Formula  Symmetry  Case  Functional  N(E) within ~0.2 eV of EF [states/eV per atom]
ordered Hf0.5Ti0.5Si2(100)  Pmma  9.0 Å thick  HSE06  0.288